According to LAK on r2SCAN geometries, ZnO (space group P63mc) doped with 2.6×10²¹ cm⁻³ P (6.25% of the Zn sublattice) (periodic neutral doping, host r2SCAN lattice, single mirror plane at the site, without spin-orbit coupling) (remark: the same calculation in HSE06 missed its lab check) has a Burstein–Moss shift of the undoped host at the same electron concentration in the rigid-band approximation of 1.965 eV, an optical mass m_opt of the unperturbed host bands filled to the same electron concentration of 0.579 m_0 and an unscreened plasma energy of the undoped host in the rigid-band approximation at the same electron concentration of 2.51 eV.